Computed values

r²SCAN gives Ba2Pt3Ga [Pmm2] a reflectivity (450 nm) of 44 %, a reflectivity (550 nm) of 43 %, a reflectivity (633 nm) of 41 % and a reflectivity (650 nm) of 41 %. r²SCAN predicts that the Nb-Pd-Cu compound NbPd6Cu [P4/mmm, tetragonal] has a reflectivity (450 nm) of 64 %, a reflectivity (550 nm) of 69 %, a reflectivity (633 nm) of 64 % and a reflectivity (650 nm) of 63 %. r²SCAN gives Zr3NbC4 [Cmmm] a reflectivity (450 nm) of 41 %, a reflectivity (550 nm) of 41 %, a reflectivity (633 nm) of 40 % and a reflectivity (650 nm) of 39 %. r²SCAN gives RuRhPt2 [Cm] a reflectivity (450 nm) of 76 %, a reflectivity (550 nm) of 79 %, a reflectivity (633 nm) of 81 % and a reflectivity (650 nm) of 81 %. r²SCAN gives the Ta-V-Mo compound TaV5Mo6 [Immm, orthorhombic] a reflectivity (450 nm) of 56 %, a reflectivity (550 nm) of 60 %, a reflectivity (633 nm) of 59 % and a reflectivity (650 nm) of 59 %. r²SCAN predicts that the Nb-Pd-Pt compound Nb2PdPt9 [P4/mmm, tetragonal] has a reflectivity (450 nm) of 61 %, a reflectivity (550 nm) of 63 %, a reflectivity (633 nm) of 65 % and a reflectivity (650 nm) of 65 %. r²SCAN predicts that CGe3Nd5 [P6_3/mcm, hexagonal] has a reflectivity (450 nm) of 40 %, a reflectivity (550 nm) of 45 %, a reflectivity (633 nm) of 44 % and a reflectivity (650 nm) of 44 %. r²SCAN gives the yttrium aluminum boride YAlB4 [Pbam, orthorhombic] a reflectivity (450 nm) of 41 %, a reflectivity (550 nm) of 45 %, a reflectivity (633 nm) of 49 % and a reflectivity (650 nm) of 49 %. r²SCAN predicts that the Sc-Ru-Pt compound Sc5Ru4Pt [P4/mmm, tetragonal] has a reflectivity (450 nm) of 39 %, a reflectivity (550 nm) of 43 %, a reflectivity (633 nm) of 42 % and a reflectivity (650 nm) of 42 %. r²SCAN predicts that the Ti-Ni-Rh compound TiNi4Rh [P6/mmm, hexagonal] has a reflectivity (450 nm) of 68 %, a reflectivity (550 nm) of 66 %, a reflectivity (633 nm) of 66 % and a reflectivity (650 nm) of 66 %. r²SCAN predicts that CaY4Pt5 [P4/mmm] has a reflectivity (450 nm) of 38 %, a reflectivity (550 nm) of 54 %, a reflectivity (633 nm) of 58 % and a reflectivity (650 nm) of 58 %. r2SCAN+rVV10 gives BaPt2BiSb [P21/m] a reflectivity (450 nm) of 39 %, a reflectivity (550 nm) of 44 %, a reflectivity (633 nm) of 48 % and a reflectivity (650 nm) of 49 %. r2SCAN+rVV10 predicts that Ti2Te3Se [Pm] has a reflectivity (450 nm) of 35 %, a reflectivity (550 nm) of 34 %, a reflectivity (633 nm) of 35 % and a reflectivity (650 nm) of 37 %. r²SCAN gives the Ca-Ag-Au compound Ca5AgAu4 [P4/mmm, tetragonal] a reflectivity (450 nm) of 46 %, a reflectivity (550 nm) of 50 %, a reflectivity (633 nm) of 56 % and a reflectivity (650 nm) of 58 %. r²SCAN predicts that the manganese nickel ruthenium germanide MnNiRuGe [F-43m, cubic] has a reflectivity (450 nm) of 48 %, a reflectivity (550 nm) of 50 %, a reflectivity (633 nm) of 50 % and a reflectivity (650 nm) of 50 %. r²SCAN predicts that Sc5ZnIn3 [P63/mcm] has a reflectivity (450 nm) of 39 %, a reflectivity (550 nm) of 46 %, a reflectivity (633 nm) of 54 % and a reflectivity (650 nm) of 55 %. r²SCAN predicts that ScGaSi [C2/m] has a reflectivity (450 nm) of 53 %, a reflectivity (550 nm) of 55 %, a reflectivity (633 nm) of 56 % and a reflectivity (650 nm) of 57 %. r²SCAN gives Ba2MgZn3Ge4 [P-4m2] a reflectivity (450 nm) of 53 %, a reflectivity (550 nm) of 46 %, a reflectivity (633 nm) of 44 % and a reflectivity (650 nm) of 43 %. r²SCAN predicts that V2Ni9Pt [P4/mmm] has a reflectivity (450 nm) of 70 %, a reflectivity (550 nm) of 71 %, a reflectivity (633 nm) of 70 % and a reflectivity (650 nm) of 70 %. r2SCAN+rVV10 predicts that Au2Se3TeY6 [C2/m, monoclinic] has a reflectivity (450 nm) of 26 %, a reflectivity (550 nm) of 36 %, a reflectivity (633 nm) of 39 % and a reflectivity (650 nm) of 40 %. r²SCAN gives the Mg-Zr-Ga compound MgZr2Ga [P4/mmm, tetragonal] a reflectivity (450 nm) of 50 %, a reflectivity (550 nm) of 49 %, a reflectivity (633 nm) of 51 % and a reflectivity (650 nm) of 51 %. r²SCAN predicts that La2Rh3SnGe4 [P-4m2] has a reflectivity (450 nm) of 45 %, a reflectivity (550 nm) of 47 %, a reflectivity (633 nm) of 48 % and a reflectivity (650 nm) of 49 %. r²SCAN gives the Ba-Cu-Au-Bi compound Ba2CuAu6Bi [C2/m, monoclinic] a reflectivity (450 nm) of 50 %, a reflectivity (550 nm) of 58 %, a reflectivity (633 nm) of 60 % and a reflectivity (650 nm) of 61 %. r²SCAN predicts that the Na-Li-In compound NaLi2In6 [Immm, orthorhombic] has a reflectivity (450 nm) of 70 %, a reflectivity (550 nm) of 67 %, a reflectivity (633 nm) of 62 % and a reflectivity (650 nm) of 62 %.